Calculated properties

- Si solute at a symmetric Σ11 (113)/[11̄0] tilt boundary in BCC Mo, on Mo sites, solute coverage 1.01 atoms/nm²: PBEsol + Landauer transport (remark: the same calculation in r2SCAN missed its lab check on pure metals' clean boundaries; may not be converged) segregation-induced change in GB specific resistance 0.028 fΩ m², specific resistance (resistance × area) 0.845 fΩ m², R̄ 51.6 %, G/A (Landauer) 0.6104 ×10¹⁵ S/m²
- C interstitial at the 53° asymmetric GB (12 -10 -2 3)/(-4 -6 10 13) in hcp Ru, MLIP stability rank 117/123 (rank 1 most stable), solute coverage 0.77 atoms/nm²: r2SCAN + Landauer transport (remark: this method missed its lab check on pure metals' clean boundaries) segregation-induced change in GB specific resistance 0.016 fΩ m², specific resistance (resistance × area) 0.803 fΩ m², average reflection probability of electrons arriving from the (12 -10 -2 3) grain 52.4 %, average reflection probability of electrons arriving from the (-4 -6 10 13) grain 59.6 %, G/A (Landauer) 0.6976 ×10¹⁵ S/m²
- Cl at the Σ5 (001) twist grain boundary in fcc Cu, substituting for Cu, 3.13 solute atoms per nm²: r2SCAN + Landauer transport (remark: this method missed its lab check on pure metals' clean boundaries; the solute changed the boundary's structure; may not be converged) segregation-induced change in GB specific resistance 0.42 fΩ m², specific resistance (resistance × area) 0.578 fΩ m², R̄ 39.0 %, G/A (Landauer) 0.6745 ×10¹⁵ S/m²